Computed values

At the r2SCAN meta-GGA level, Ba2Rh2Si3Ge3 (C2) shows a density of states within about 0.4 eV of the Fermi level of 0.406 states/eV per atom, a highest zone-centre vibration of the computed cell of 328.9 cm⁻¹ and an energy of mixing from BaRhGe3 and BaRhSi3 in the I4mm structure of -4.902 meV/atom.
At the rev-vdW-DF2 level, Zr₃Zn₂Sn (#123) shows a density of states within about 0.4 eV of the Fermi level of 0.773 states/eV per atom.
According to HSE06 hybrid DFT, Ce₆Ga₂ON (#225) has a density of states within about 0.4 eV of the Fermi level of 0.413 states/eV per atom, a spin polarisation near the Fermi level of 6.44 % and a largest spin moment on one atom of 0.949 μB.
At the HSE06 hybrid DFT level, Y₆LuScO₂ (#225) shows a density of states within about 0.4 eV of the Fermi level of 1.005 states/eV per atom, a highest zone-centre vibration of the computed cell of 275.4 cm⁻¹ and an energy of mixing from Y3ScO and Y3LuO in the Pm-3m structure of 2.257 meV/atom.
According to DFT-LDA, MgGaN (#129) has a density of states within about 0.4 eV of the Fermi level of 0.074 states/eV per atom.
At the DFT-LDA level, TaNbPt₂S₆Se₂ (#8) (-4.5% equibiaxial strain in (001), other strain components zero) shows a density of states within about 0.4 eV of the Fermi level of 0.376 states/eV per atom.
According to HSEsol, Ti₄O (#221) has a density of states within about 0.4 eV of the Fermi level of 0.484 states/eV per atom.
At the revTPSS level, Ga₂Sb₄N₃As₃ (#25) shows a density of states within about 0.4 eV of the Fermi level of 0.271 states/eV per atom.
At the r2SCAN meta-GGA level, Ti₂ZnN (#12) shows a density of states within about 0.4 eV of the Fermi level of 0.547 states/eV per atom.
At the r2SCAN meta-GGA level, WMn2Ga (P4/mmm) shows a density of states within about 0.4 eV of the Fermi level of 0.559 states/eV per atom, a spin polarisation near the Fermi level of 31.31 % and a largest spin moment on one atom of 3.280 μB.
At the HSE06 hybrid DFT level, Cr₂MoIr₆Zn₃ (#65) shows a density of states within about 0.4 eV of the Fermi level of 0.394 states/eV per atom, a highest zone-centre vibration of the computed cell of 306.3 cm⁻¹ and an energy of mixing from MoIr2Zn and CrIr2Zn in the P4/mmm structure of -2.312 meV/atom.
At the PBEsol+SOC level, CePtIn3 (I4mm) shows a density of states within about 0.4 eV of the Fermi level of 1.898 states/eV per atom, a largest spin moment on one atom of 0.643 μB and a largest orbital moment on one atom, in size of 0.653 μB.